Computed values

Within r2SCAN ΔSCF on r2SCAN+rVV10 geometries, a surface Zn atom (bonded to H and 3 O; 1.4 Å below the adsorbate-free surface's top heavy atom) beside reacted SiH3(NiPr2) (split into C6H16NSi (on Ga and O) and H (on Zn)) on bare a-InGaZnO4 (coverage 0.86 per nm²) (remark: its lab check passed, but had no case like this; one small patch, and a learned potential made the glass; other products may be lower) is found to have a Zn 2p3/2 core-level shift with respect to the substrate line of -0.22 eV, an initial-state term of ΔE_B(Zn 2p3/2) relative to the substrate line of -0.02 eV and a Zn 2p3/2 final-state shift vs. the substrate line of -0.20 eV.
Within PBEsol ΔSCF on r2SCAN+rVV10 geometries, a surface Zn atom (bonded to 3 O, and to O of the adsorbate; 1.4 Å below the adsorbate-free surface's top heavy atom) beside the adsorbed product of the step O-H* + MoO2Cl2 → O-MoO2Cl* + HCl on (0001)-oriented wurtzite-phase ZnO, surface-hydroxylated to 5.6 bridging OH groups/nm² (coverage 0.92 per nm²) (remark: its lab check passed, but had no case like this; the slab has an unscreened polarization field; the slab's own field lowers the top's lines by roughly 0.2 eV against the substrate's; the product may have lower forms) is found to have a Zn 2p3/2 core-level shift with respect to the substrate line of 0.22 eV.